1. tetragonal La3W2N6 (space group No. 139): optB88-vdW DOS near EF (about ±0.4 eV) 0.333 states/eV per atom
2. tetragonal SrMg6In2 (space group No. 123): MS-B86bl DOS near EF (about ±0.4 eV) 0.422 states/eV per atom
3. Nb6CuAs2 (space group P-62m): DFT (LDA) DOS near EF (about ±0.4 eV) 0.803 states/eV per atom
4. tetragonal IrNi2Ge (space group No. 123), Ru-on-Ir substitution, 1-in-8 replacement: DFT-HSE06 DOS near EF (about ±0.4 eV) 0.479 states/eV per atom
5. tetragonal TiPt9Pd2 (space group No. 123), neutral antisite Ti on the Pt sublattice (site 1 of 4), 24 atoms per supercell: BEEF-vdW DOS near EF (about ±0.4 eV) 1.124 states/eV per atom
6. trigonal Ti3Al3Si2C4 (space group No. 164), neutral antisite Al on the Ti sublattice (6-fold site), 48 atoms per supercell: DFT-PBEsol DOS near EF (about ±0.4 eV) 0.280 states/eV per atom
7. orthorhombic NbTi5Si6 (space group No. 71): DFT-PBEsol DOS near EF (about ±0.4 eV) 0.595 states/eV per atom
8. L12 PdCu3, Mo-on-Pd substitution, Mo doping level: 12.5%: TM DOS near EF (about ±0.4 eV) 0.500 states/eV per atom
9. Au5Cu6Zn (space group Immm): DFT-r2SCAN DOS near EF (about ±0.4 eV) 0.283 states/eV per atom
10. L10 CoPt (space group P4/mmm), Bi substituting for Pt, 1 in 16: DFT-r2SCAN DOS near EF (about ±0.4 eV) 0.750 states/eV per atom, spin polarization around the Fermi energy -64.26 %, net spin magnetization integrated over the cell 38.12 μB, highest spin moment of any atom 2.184 μB
11. FeNi7 (space group P-6m2), Ag substituting for Ni (site 1 of 4), 3.57% Ag: DFT-r2SCAN (remark: doubtful: differences from other cells or methods may come from unequal k-meshes, smearings or other settings) DOS near EF (about ±0.4 eV) 1.181 states/eV per atom, spin polarization around the Fermi energy -76.36 %, net spin magnetization integrated over the cell 30.95 μB
12. Sr2Ni9Ga (space group Cmmm), Sn substituting for Ga, 1 in 4: DFT-r2SCAN DOS near EF (about ±0.4 eV) 0.970 states/eV per atom, spin polarization around the Fermi energy -50.84 %, net spin magnetization integrated over the cell 11.83 μB, highest spin moment of any atom 0.619 μB
13. tetragonal YUO4 (space group No. 141): DFT-HSE06 (remark: doubtful) DOS near EF (about ±0.4 eV) 0.002 states/eV per atom
14. orthorhombic BaSr8MgLa2 (space group No. 44): r²SCAN+SOC DOS near EF (about ±0.4 eV) 1.527 states/eV per atom
15. orthorhombic Ni3Al2 (space group No. 43), Pd-on-Ni substitution (site 1 of 2), 1-in-18 replacement: BEEF-vdW DOS near EF (about ±0.4 eV) 0.603 states/eV per atom
16. tetragonal La2Au3Ga5 (space group No. 115), neutral Ga-site vacancy (site 2 of 4), 30 atoms per supercell: DFT-PBEsol DOS near EF (about ±0.4 eV) 0.492 states/eV per atom